First-principles data

Within r2SCAN+D3(BJ), AlAuLi2As2 (No. 160) (remark: doubtful: it includes the strain energy of another functional's geometry) is found to have a formation energy of -0.53 eV/atom.